Computed values

We ran N12 on chalcopyrite ZnSiP$_2$ (ε$_{biax}$ = -0.8% in the (110) plane) and found that its electron effective mass m* is 0.36 m₀. In the lab, unstrained ZnSiP2 (I-42d) shows an electron mass of 0.11 m_e. We ran PBEsol on MgZnS$_2$ (Pmc2$_1$) (under uniaxial strain of -1.2% in the [010] direction) and found that its electron effective mass m* is 0.22 m₀. When Rb$_2$GeSb$_2$ (Ibam) is calculated with PBEsol (remark: doubtful), the electron effective mass m* is 0.99 m₀. When Li$_2$MgSnS$_4$ (I$\bar{4}$) is calculated with PBEsol, the electron effective mass m* is 0.39 m₀. When C3H12AlN (R3m) (at 2 GPa) is calculated with HISS (remark: doubtful), the electron effective mass m* is 1.63 m₀. When C$_4$H$_{10}$N$_4$Se$_2$ (P$\bar{1}$) (at a pressure of 4 GPa) is calculated with HSE06+D3, the electron effective mass m* is 2.05 m₀. We ran r2SCAN on GaNbO$_4$ (P2/c) and found that its electron effective mass m* is 1.08 m₀. When C$_{14}$H$_{18}$Ag$_2$Cl$_4$N$_2$ (C2/m) (ε$_{biax}$ = -3% in the (001) plane) is calculated with r²SCAN+D3(BJ) (remark: doubtful), the electron effective mass m* is 1.60 m₀. When LiZnSeH (R$\bar{3}$m) is calculated with LDA (remark: doubtful: it relaxed to a cell whose proportions differ from the given one's by over 8%), the electron effective mass m* is 0.39 m₀. We ran LDA on BaSnHf$_2$O$_6$ (Fm$\bar{3}$m) and found that its electron effective mass m* is 0.35 m₀. When C$_5$H$_{13}$N$_3$O$_3$ (P$\bar{1}$) (+2% biaxial strain in (001), no Poisson relaxation) is calculated with r²SCAN+D3(BJ) (remark: doubtful: a control may not isolate what it is meant to, or may not be quite as described), the electron effective mass m* is 7.36 m₀. When spinel CdGa2O4 (Fd-3m) (at 4 GPa) is calculated with PBEsol, the electron effective mass m* is 0.20 m₀.